Calculated properties

normal Al–O bond near the Al2O3/Ge interface on the (001) face, 0.9 Å into the amorphous Al2O3 from interface 1, the upper (001) face of Ge against Al2O3, total charge 0, reaction: Al-O + HF → Al-F + H-O by HSE (remark: one path at one site in one model; a route with other bond changes is lower; not checked against measurements) -> activation energy of the forward reaction 1.04 eV
monoclinic zirconia, O-site H, O_3c site, defect charge -1, N_def = 1×10²⁰ cm⁻³, scattering by carriers omitted by r2SCAN + T-matrix and Boltzmann transport (remark: this method missed its lab check on dopants that give free carriers; the defect's scattering is probably a little low; the change in the bonds probably reaches beyond the atoms calculated; the host's anharmonic force constants fit less well than usual; sensitive to a small gap between the defect's levels) -> mode-averaged phonon-defect scattering rate at 1.5 THz with only the interatomic force constants (IFCs) perturbed 2.8 ns⁻¹, mode-averaged phonon-defect scattering rate at 2 THz with only the interatomic force constants (IFCs) perturbed 11 ns⁻¹, mode-averaged phonon-defect scattering rate at 3 THz with only the interatomic force constants (IFCs) perturbed 81 ns⁻¹, mode-averaged phonon-defect scattering rate at 4 THz with only the interatomic force constants (IFCs) perturbed 99 ns⁻¹, mode-averaged phonon-defect scattering rate at 6 THz with only the interatomic force constants (IFCs) perturbed 110 ns⁻¹, mode-averaged phonon-defect scattering rate at 8 THz with only the interatomic force constants (IFCs) perturbed 120 ns⁻¹